Computed values

formula	space group	system	method	remark	result
low-cristobalite SiO₂(101) carrying 4.9 single silanol (≡Si–OH) sites per nm²	-	etch step (*NH)SiF(CH3)2 + HF(g) → *NH2 + SiF2(CH3)2(g) (HF breaking the last Si-N back bond), 1.63 nm² supercell	transition-state theory on RPBE//r²SCAN+rVV10	r2SCAN+rVV10 missed its lab check on barriers	log10 of the rate of crossing the barrier in s⁻¹ (from the gas at 1 Torr, per free site, 25 °C) -5.8; log10 of the rate of crossing the barrier in s⁻¹ (from the gas at 1 Torr, per free site, 250 °C) -2.2; log10 of the rate of crossing the barrier in s⁻¹ (from the gas at 1 Torr, per free site, 600 °C) -0.1
a single Mg adatom at a close-packed step of Ir(100)	-	-	transition-state theory on r²SCAN+rVV10	this method missed its lab check on barriers	rate per path of hopping along the step's foot (25 °C) 220000 s⁻¹; rate per path of hopping along the step's foot (100 °C) 6.6e+06 s⁻¹; rate per path of hopping along the step's foot (250 °C) 3.3e+08 s⁻¹; rate per path of hopping along the step's foot (400 °C) 2.8e+09 s⁻¹
LiNbO3-type lithium metatantalate	-	Ag interstitial (Agᵢ), Δμi = 0 for all elements, relative to the elemental phases	HSE	a lower state may be missing; the guest may have taken a host atom's site; not checked against measurements	formation energy with Fermi level at valence band top (charge 0) 4.49 eV
beta-gallia	C2/m, #12	P-for-O substitution (P_O), O site in a shell of 3 Ga, mean radius 1.91 Å, charge states +3 and +2 with net moments of 0 μB and 1 μB respectively, the +3 state being metastable	HSE	it has rearranged away from the named sites; one charge is never the lowest (negative U); the host also self-traps holes; such barriers missed their lab check, and real ones can be far lower	classical capture barrier from the configuration-coordinate curves (hole capture at charge +2) 0.07 eV
Mo((CH3)3CN)2Cl2 adsorbed on Mo(110) precovered with 9.1 CO per nm²	-	1.75 nm² surface supercell	rev-vdW-DF2	the surface itself rearranges; the layer rearranges into a higher form than its reference, and a lower one may exist; it may split as it lands; a ligand has nearly left the adsorbed molecule	shortest bond from adsorbate Mo to surface Mo 2.57 Å; shortest bond from adsorbate H to surface Mo 2.14 Å; shortest bond from adsorbate N to surface Mo 1.98 Å; shortest bond from adsorbate Cl to surface Mo 2.45 Å; longest C-C bond length within the adsorbate 1.54 Å; longest Mo-N bond length within the adsorbate 1.93 Å
slab model of the tetragonal ZrO₂ (101) surface (P42/nmc, free-standing, 6 cation layers)	-	a × b × c = 3.6 × 3.6 × 5.2 Å for indexing, unterminated, 1 Ce_Zr in a 45 Å² surface cell, dopants in the surface-most cation layer	r²SCAN+rVV10	not checked against measurements	solution energy (taking up fluorite CeO2 and giving off monoclinic ZrO2) -0.639 eV per Ce; change on doping in the vacuum-level step (face near the dopants minus far face) -0.35 eV
AlH3(N(CH3)3) adsorbed on Al/Ni-terminated NiAl(110) precovered with 2.1 PF3 per nm²	-	0.94 nm² cell	rev-vdW-DF2	-	shortest bond from adsorbate Al to surface Ni 2.44 Å; shortest bond from adsorbate Al to surface Al 2.87 Å; shortest bond from adsorbate H to surface Ni 1.55 Å; Al-N bond length within the adsorbate 2.08 Å; C-N bond length within the adsorbate 1.49 Å; longest Al-H bond length within the adsorbate 1.84 Å
amorphous In-Ga-O with In:Ga = 1:1	-	O atom (bonded to 1 In and 2 Ga at 1.85 to 2.15 Å), defect-free, melt-quenched sample 6	HSE06 on r²SCAN geometries	such values missed their lab check; a learned potential made the glass	quadrupole coupling C_Q of ¹⁷O 5.17 MHz
cubic cobalt disilicide	Fm-3m, #225	Y-for-Co substitution (Y_Co)	optB86b-vdW on r²SCAN geometries	not checked against measurements	solution energy (against bulk Y and bulk Co) 3.83 eV
sinoite (disilicon dinitride oxide)	-	vacancy-assisted diffusion of substitutional C on N sites, path: the lowest for long-range travel along one line, charge 0	GGA-PBEsol	not checked against measurements	migration barrier 4.83 eV
HI(a) + O(a) → OH(a) + I(a) on Cu(111)	-	-	rev-vdW-DF2	this method missed its lab check; probably too high; no saddle, as the path falls straight to the products; the top lies below the separated reactants or products	energy of the proposed path's top above the separately adsorbed reactants -0.10 eV
one Br atom on free-standing graphene with a four-atom hole (one C and its three neighbours)	-	where the atom lands	r²SCAN+rVV10	-	harmonic wavenumber of the guest with the sheet held still (highest mode) 172 cm-1
pristine (001) facet of m-HfO₂	-	Si atom (bonded to 3 H and Si, and to O and Hf of the surface) of intact adsorbed Si2H6, surface coverage 0.95 nm⁻²	r²SCAN on r²SCAN+rVV10 geometries	the surface is metastable, as it has a lower form; at best metastable, as a reacted form is lower; a bond of the surface opens	Bader charge of Si (ground state) 1.79 e; Bader charge of Si (with the core hole, counting its charge) 1.15 e; adsorbate's gain of Bader electrons with the core hole (which overstates the charge transfer) 0.39
solute Si(CH₃)F₂-OSiH₃ in liquid H2O	-	prior to attack on the bond marked by the dash	ωB97M-V/SMD//B3LYP-D4	-	Si-O Wiberg bond order (bond to the leaving group) 0.78; intrinsic atomic orbital charge on the central Si 1.97 e; intrinsic atomic orbital charge on the leaving O -1.02 e; HOMO energy -11.465 eV; LUMO energy (may be a diffuse state) 0.799 eV
monoclinic HfO₂(001) slab supported on non-crystalline SiO₂	-	Hf atom (bonded to 6 O at 2.04 to 2.37 Å; 2.1 Å from the defect's centre; 1.5 Å into the monoclinic HfO2 from the interface) at an O vacancy (charge -2; 3.4 Å into the monoclinic HfO2 from the interface) in a stack	HSE06 ΔSCF	atoms' shifts narrowly missed their lab check; one small model of the interface; the frozen core made Hf's shifts 21% too large in test molecules	core-level Hf 4f binding-energy shift (relative to the mean line inside the monoclinic HfO2 without the defect) -2.22 eV
amorphous In-Zn-O with In:Zn = 5:1	-	O atom (bonded to 3 In and 1 Zn; to 3 In without the defect; 3.10 Å from the defect) at an O vacancy holding one H (charge -1; as H on metal; the missing O was bonded to 4 In; nearest metals In at 2.0 Å, In at 2.2 Å, In at 2.3 Å, In at 2.4 Å and Zn at 3.3 Å)	LAK on r²SCAN geometries	such values missed their lab check; a learned potential made the glass; it may ionize in a larger cell; metals trap two of the electrons, and in HSE06 such forms are almost never as stable as charge +1	quadrupole coupling C_Q of ¹⁷O -0.70 MHz
free-standing β-Ga₂O₃ (100) slab (C2/m phase) with 6 cation layers	-	indexed on a 12.2 × 3.0 × 5.8 Å cell, 2×1 cell, bare, doped with 1 Si for Ga and 1 N for O per 35 Å² cell, dopants in the middle layers	one-shot HSE06 on r²SCAN+rVV10 orbitals and geometries	not checked against measurements	solution energy (taking up α-cristobalite and NH3 and giving off β-Ga2O3 and H2O) 2.155 eV per Si
nitrided SiO₂ on the 4H-SiC{0001} faces	-	C atom (bonded to 4 Si at 1.81 to 1.98 Å; 2.8 Å from the defect's centre; 1.3 Å into the 4H-SiC from the interface at the Si face (0001) of 4H-SiC) at interstitial H (charge +1; 1.5 Å into the amorphous SiO2 from the interface at the Si face (0001) of 4H-SiC) in a stack	PBEsol ΔSCF on HSE06 geometries	atoms' shifts narrowly missed their lab check; one small model of the interface; includes a wider rearrangement of the stack; atoms move off their sites	core-level C 1s binding-energy shift (relative to the same atom without the defect) 2.22 eV; initial-state part of the C 1s shift (relative to the same atom without the defect) 2.42 eV; final-state (screening) part of the C 1s shift (relative to the same atom without the defect) -0.20 eV
amorphous Ga-Zn-O with Ga:Zn = 1:2	-	O atom (bonded to 1 Ga and 3 Zn; to 1 Ga and 2 Zn without the defect; 3.34 Å from the defect) at interstitial H (charge +1; as a hydroxyl; nearest metals Zn at 2.3 Å, Zn at 2.4 Å, Ga at 2.6 Å, Zn at 2.7 Å and Zn at 3.1 Å)	LAK on r²SCAN geometries	such values missed their lab check; a learned potential made the glass; includes a lasting rearrangement of the glass	quadrupole coupling C_Q of ¹⁷O 3.91 MHz
bulk SiGe (F-43m) in which Be substitutes for 6.25% of the Ge (N_Be = 1.5×10²¹ cm⁻³)	-	ordered alloy, neutral dopants in a periodic supercell, undoped r2SCAN lattice parameters, without SOC	LAK on r²SCAN geometries	not checked against measurements	number of free holes per dopant 2
the aqueous cleavage of the Si-H bond of SiH(SiH3)2-H (a cluster model of silicon) by F⁻	-	no further explicit waters, etchant at 1 mol/L, associative path	DLPNO-CCSD(T)/CBS//B3LYP-D4 plus ωB97M-V/SMD solvation	this method missed its lab check; with so few waters the separated reactants lie too high, so the etchant seems too reactive	Gibbs energy of the intermediate relative to the separated reactants (adduct, 25 °C) -22.1 kJ/mol; Gibbs energy of the product complex relative to the separated reactants (25 °C) 63.9 kJ/mol
cubic elemental tantalum	Im-3m, #229	randomly distributed substitutional I on Ta sites, defect-to-lattice-site ratio 3.0:100	r²SCAN on PBEsol geometries	-	density of states at the Fermi level 1.1 states/(eV atom)
Ge(100)-(2×1) with one OH and one H coadsorbed on each dimer in a non-alternating arrangement along the row	-	C atom (in C4H12NSi; bonded to 2 H, N and C; one of 2 alike) of the adsorbed product of the step O-H* + SiH2(NEt2)2 → O-SiH2(NEt2)* + HNEt2, surface coverage 0.78 nm⁻²	r²SCAN ΔSCF on r²SCAN+rVV10 geometries	not checked against measurements; the product may have lower forms	core-level C 1s binding-energy shift (relative to C bonded to 2 H, N and C in gaseous SiH2(NEt2)2) -0.66 eV; initial-state part of the C 1s shift (relative to C bonded to 2 H, N and C in gaseous SiH2(NEt2)2) 0.48 eV; final-state (screening) part of the C 1s shift (relative to C bonded to 2 H, N and C in gaseous SiH2(NEt2)2) -1.14 eV
a Ga vacancy near the interface of SiO2 on the polar faces of GaN	-	5.9 Å into the GaN from interface 1, the Ga face, (0001), of GaN against SiO2, at a site bonded to 4 N	HSE	one site in one model; the defect moves or rebonds away from this site; a broken-symmetry spin state; this method missed its lab check	effective correlation energy U (charge +1) -0.27 eV